- In<sub>3</sub>GaSbP<sub>3</sub> in R3m, (0001)-plane biaxial strain: -1.5%, cell clamped out of plane: DFT (LDA) (remark: without LO-TO splitting) highest phonon wavenumber at q = 0 (without LO–TO splitting) 327 cm^-1
- MoSe<sub>2</sub>, ultrathin sheet, biaxial in-plane strain ε = +1.5%: Stillinger-Weber (force field) strain energy E<sub>s</sub> 5.813 meV/atom, average in-plane stress σ<sub>2D</sub> (+ tensile, − compressive) 1.899 N/m
- WC-type NbN, +1% strain applied along the [0001] axis: MACE-MPA-0 (machine-learned potential) lowest optical phonon frequency at Γ (imaginary shown as negative) 515.8 cm^-1
- InAsO<sub>4</sub> in Cmmm: DFT (r2SCAN) V/N 11.0 Å3/atom
- Al<sub>4</sub>PAs<sub>3</sub> in Pmm2: PET-OMat-S (machine-learned potential) ΔH<sub>f</sub> -0.51 eV/atom
- Mn<sub>9</sub>InGa<sub>2</sub> in P-62m: DFT-PBEsol (remark: doubtful) V/N 11.8 Å3/atom
- C15 LaAl<sub>2</sub>: rSCAN average DOS within approximately ±0.2 eV of the Fermi level 0.584 states/eV per atom
- In3Na5O4 in Pmm2: DFT (r2SCAN) (remark: doubtful) average DOS within approximately ±0.4 eV of the Fermi level 0.116 states/eV per atom